| compound | space group | case | functional | density of states within about 0.4 eV of the Fermi level [states/eV per atom] |
|---|---|---|---|---|
| Mg$_4$RhNi | No. 97 | neutral oxygen in an interstitial position, supercell of 24 atoms | LAK | 0.404 |
| ordered CaPd$_2$Sn$_{0.5}$Ge$_{1.5}$ | No. 115 | silicon-for-germanium substitution (4-fold site), 1 in every 12 substituted | r2SCAN+SOC | 0.456 |